| Formula | Space group | System | Method | Result | measured |
|---|---|---|---|---|---|
| BaAl4 | I4/mmm | at a pressure of 6 GPa | GGA-PBEsol | lowest optical-branch frequency at the BZ center (negative for an imaginary mode) 92.72 cm⁻¹ | - |
| Y2InN3 | P-3m1 | - | DFT-LDA | lowest optical-branch frequency at the BZ center (negative for an imaginary mode) 98.22 cm⁻¹ | - |
| SrCaO2 | P-6m2 | - | GGA-PBEsol | lowest optical-branch frequency at the BZ center (negative for an imaginary mode) 147.7 cm⁻¹; one-third of the trace of the high-frequency dielectric tensor 4.000 | - |
| HfFePdSi2 | I-4m2 | - | PET-OMat-S (machine-learned potential) | lowest optical-branch frequency at the BZ center (negative for an imaginary mode) 101.3 cm⁻¹ | - |
| cubic SrTiO3 | Pm-3m | +1% uniaxial deformation along [111] | rigid-ion Morse (force field) | lowest optical-branch frequency at the BZ center (negative for an imaginary mode) 161.1 cm⁻¹ | - |
| rocksalt MgS | - | biaxial ε∥ = +1.5%, (001) plane | GGA-PBE | lowest optical-branch frequency at the BZ center (negative for an imaginary mode) 190.6 cm⁻¹; one-third of the trace of the high-frequency dielectric tensor 5.379; mean long-wavelength refractive index 2.319; signed birefringence (nε − nω) -0.013 | unstrained MgS (Fm-3m): refractive index = 2.268 (at 589 nm, 298 K); unstrained MgS (rock-salt, Fm-3m): electronic permittivity = 5.11 |
| wurtzite ZnS | P6_3mc | - | GGA-PBEsol | lowest optical-branch frequency at the BZ center (negative for an imaginary mode) 65.13 cm⁻¹ | - |
| IrNi3GeSi3 | Pm | - | MACE-MPA-0 (machine-learned potential) | lowest optical-branch frequency at the BZ center (negative for an imaginary mode) 101.2 cm⁻¹ | - |
| BaSrZr2O6 | Pmm2 | - | MACE-MPA-0 (machine-learned potential) | lowest optical-branch frequency at the BZ center (negative for an imaginary mode) -90.83 cm⁻¹ | - |
| Ti3Mo3Al2C4 | P-3m1 | - | PET-MAD-S 1.6 (machine-learned potential) | lowest optical-branch frequency at the BZ center (negative for an imaginary mode) 65.66 cm⁻¹ | - |
| IrCo3Si4 | R3 | uniaxial [0001] strain of +2%, laterally clamped | r²SCAN | lowest optical-branch frequency at the BZ center (negative for an imaginary mode) 132.1 cm⁻¹ | - |
| CrFe2Co2Ni7 | P-4m2 | - | MACE-MPA-0 (machine-learned potential) | lowest optical-branch frequency at the BZ center (negative for an imaginary mode) 112.0 cm⁻¹ | - |